Simulation summary

1. Sr3BaS4 (Cmmm): HSE06 calculated electronic band gap 3.32 eV